Simulation summary

crystal, system, theory, remark, result
H/Si(001)-(2×1) with unrebonded SB-type steps, "reaction Si2H6(g) + H* → Si2H5* + H2(g) (exchange with a surface group; the molecule's Si atom gives one of its own H atoms to the leaving group, and takes the surface's) at a surface Si atom at a step's edge, 4.73 nm² cell", transition-state theory on HSE06-D3(BJ)//r2SCAN+rVV10, not checked against measurements, "log₁₀ of the first-order rate constant for reaction from the adsorbed state, in s⁻¹, at 800 °C 4.0; log₁₀ of the first-order rate constant for reaction from the adsorbed state, in s⁻¹, at 1000 °C 5.5"
non-crystalline SiO2 with 4.1 surface OH per nm², "reaction O-H* + SiH3(NSi2H6) → O-SiH3* + disilazane (first ligand exchange), 1.45 nm² cell", transition-state theory on ωB97M-V//r2SCAN+rVV10 with a CCSD(T) cluster correction, r2SCAN+rVV10 missed its lab check on barriers; one patch of a glass that a learned potential made, "log₁₀ of the first-order rate constant for reaction from the adsorbed state, in s⁻¹, at 300 °C 5.3; log₁₀ of the first-order rate constant for reaction from the adsorbed state, in s⁻¹, at 400 °C 6.1"
otherwise H-terminated Si(001)-(2×1), "reaction SiH3Cl(g) → SiH3* + Cl* (dissociative adsorption) at the two atoms of one dimer (bare Ge and bare Ge), 2.36 nm² cell", transition-state theory on ωB97M-V//r2SCAN+rVV10, r2SCAN+rVV10 missed its lab check on barriers, "log₁₀ of the first-order rate constant for reaction from the adsorbed state, in s⁻¹, at 800 °C 9.5; log₁₀ of the first-order rate constant for reaction from the adsorbed state, in s⁻¹, at 1000 °C 9.8"